DFT results

When CaIrGaAl intermetallic (space group #160) is calculated with r2SCAN, the energy of formation is -0.68 eV per atom.
We ran HSE06 on KLaTi2O6 (space group Imm2) and found that its computed widest gap near the Fermi level is 3.447 eV and its computed gap between filled and empty levels is 3.447 eV.
When C4 Hf1 Si1 Zr2(11-20) (space group #156) (5.2-Å-thick slab) is calculated with PBEsol, the surface energy is 1.75 J/m².
We ran N12 on the (010) surface of OsTe2 (osmium ditelluride) (space group #58) (6.4-Å-thick slab) and found that its ionization potential is 4.46 eV.
We ran PBEsol on HfZr2Cu intermetallic (space group #123) and found that its density of states within about 0.4 eV of the Fermi level is 0.868 states/eV per atom.
We ran PBEsol on the (110) surface of Y3Ru2Zn intermetallic (space group #123) (7.2-Å-thick slab) and found that its work function is 3.77 eV.
When tin incorporated on the indium sublattice in gadolinium indium oxide Gd3InO6 (space group #36) (1 out of 4) is calculated with PBEsol, the largest spin moment on one atom is 6.868 μB.
When Cl substituting for Te (site 1 of 6) in TiMo3Se2Te6 (space group P3m1) (1 in 18) is calculated with r2SCAN, the density of states within about 0.4 eV of the Fermi level is 0.434 states/eV per atom.
We ran HSE06 on As1 Ga3 N1 Sb1(100) (space group #44) (7.5-Å-thick slab) and found that its work function is 4.50 eV.
We ran r2SCAN on the (110) surface of MgRhPdZn (space group F-43m) (8.6 Å film) and found that its work function is 4.36 eV.
We ran HSE03 on the (10-10) surface of palladium copper germanide Pd6Cu2Ge (space group #189) (12.5-Å-thick slab) (remark: doubtful: it includes the strain energy of another functional's geometry) and found that its surface energy is 1.25 J/m².
We ran PBEsol on the titanium chromium silicide TiCr5Si2 (space group #115) and found that its energy of formation is -0.43 eV per atom.
We ran PBEsol on gallium incorporated on the tin sublattice (site 3 of 3) in Ge2 Si7 Sn3 (space group #156) (1 out of 9) (remark: doubtful) and found that its substitution energy is -0.18 eV.
When the (110) surface of Pd4AuSn intermetallic (space group #12) (10.7-Å-thick slab) is calculated with r²SCAN+D3(BJ)+SOC, the density of states within about 0.2 eV of the Fermi level is 0.409 states/eV per atom.
When cadmium incorporated on the nickel sublattice in hexagonal perovskite barium nickelate (1 out of 6) is calculated with DSH (remark: doubtful), the computed widest gap near the Fermi level is 1.353 eV.
When Pb substituting for As (3-fold site) in As3Se2 (space group R-3m) (1 in 21) is calculated with rVV10, the substitution energy is -0.62 eV.